DFT results

A neutral In vacancy (site 3 of 4) in In7NP6 (Imm2) (28-atom cell, from the pure elements) was studied in HSE06 (remark: doubtful: it includes the strain energy of another functional's geometry), where its defect formation enthalpy ΔH$_f$ equals 5.1 eV.
Within PBEsol+DMFT, the intermetallic NbCo$_5$ (1 0 0) surface (#65) (film thickness 3.6 Å) is found to have a computed VBM–CBM gap of 0.0 eV.
the intermetallic La$_2$NiSn$_4$ (0 1 0) surface (#38) (film thickness 4.5 Å) was studied in GGA-PBEsol, where its electron work function equals 3.3 eV.
Within PBEsol+D3(BJ), a neutral vacant H site in AsHLi$_2$Sr (#63) (vs. pure elements, 40 atoms/cell) (remark: doubtful: it includes the strain energy of another functional's geometry) is found to have a defect formation enthalpy ΔH$_f$ of 1.2 eV.
Within rev-vdW-DF2, C$_2$HfN$_3$Ti$_4$ (#12) is found to have a DOS within ~0.4 eV of E$_F$ of 0.332 states/eV per atom.
Within r2SCAN+D3(BJ)-ATM, AsS$_5$Zr$_4$ (#12) (remark: doubtful: it includes the strain energy of another functional's geometry) is found to have an enthalpy of formation of -1.8 eV per atom.
A neutral B interstitial in Y8GaSb3Te4 (R-3m) (32-atom cell) was studied in r²SCAN, where its DOS within ~0.4 eV of E$_F$ equals 0.297 states/eV per atom.
The (0 1 0) surface plane of Y$_3$CoTe (yttrium cobalt telluride) (#11) (film thickness 7.8 Å) was studied in HSE06 (remark: doubtful: it includes the strain energy of another functional's geometry), where its γ$_{surf}$ equals 1.0 J/m^2.
Within GGA-PBEsol, a (0001) film of HfSi$_2$ (hafnium disilicide) (roughly 11 Å in thickness, outermost Hf sites occupied by Nb) is found to have an electron work function of 4.0 eV.
Within r2SCAN+rVV10, the (010) surface of PdNiTe (Pnma) (3.7 Å film) is found to have a γ$_{surf}$ of 0.9 J/m^2.
Within r²SCAN, intermetallic BaMg$_5$Ni$_2$ (#12) is found to have a DOS within ~0.4 eV of E$_F$ of 0.583 states/eV per atom.
Pb substituting for Ge in D019 Fe3Ge (P63/mmc) (1 in 6) was studied in r²SCAN, where its substitution energy equals 1.8 eV.
the intermetallic BaZnSn$_2$ (0 0 1) surface (#63) (film thickness 9.5 Å) was studied in r2SCAN+SOC, where its computed VBM–CBM gap equals 0.0 eV.
A neutral vacant Ba site (18-fold site) in intermetallic Ba$_3$In$_3$Ga$_2$ (#194) (32-site supercell) was studied in r²SCAN, where its DOS within ~0.4 eV of E$_F$ equals 0.527 states/eV per atom.
Neutral Ag on the Zr site in intermetallic MgZrPdAg (#216) (32-site supercell) was studied in rev-vdW-DF2, where its DOS within ~0.4 eV of E$_F$ equals 0.644 states/eV per atom.
the intermetallic Nb$_2$Co$_3$Cu (0 1 0) surface (#40) (film thickness 12.3 Å) was studied in r²SCAN, where its mean distance to the closest neighbouring atom equals 2.484 angstrom, its film thickness measured between the outermost atomic centers equals 10.95 angstrom and its shortest interatomic distance d$_{min}$ equals 2.308 angstrom.
Within PET-OMat-S (machine-learned potential), the (11-20) surface of CoNiCu2 (R3m) (3.7 Å film) is found to have a γ$_{surf}$ of 2.1 J/m^2.
The (001) surface of CrRh2Te4 (C2/m) (17.8 Å film) was studied in GGA-PBEsol, where its computed VBM–CBM gap equals 0.0 eV.
Within r2SCAN+D3(BJ)-ATM, the intermetallic ZrCuGa (11$\bar{2}$0) surface (#187) (film thickness 8.3 Å) (remark: doubtful: the cells may differ in a second way, such as a distortion that only some of them made, so their differences needn't come from the stated change) is found to have an electron work function of 4.4 eV.
CaPtZnAl2 (I4mm) was studied in GGA-PBEsol, where its V/N equals 19 Å3/atom.
A Sb substitutional on Al in 211 MAX phase AlCTi$_2$ (1/8 substitution) was studied in GGA-PBEsol, where its DOS within ~0.4 eV of E$_F$ equals 0.376 states/eV per atom.
A Sc substitutional on Ca in Ca$_2$WO$_5$ (calcium tungsten oxide) (#5) (1/8 substitution) was studied in r²SCAN, where its substitution energy equals 0.0 eV.
Au substituting for Ag (11-fold site) in YAg6Al4 (P-6m2) (1 in 18) was studied in r²SCAN, where its DOS within ~0.4 eV of E$_F$ equals 0.321 states/eV per atom.
Within r2SCAN+rVV10, an As substitutional on S (site 2 of 4) in SnBi$_4$S$_7$ (tin bismuth sulfide) (#164) (1/21 substitution) is found to have a substitution energy of 1.3 eV.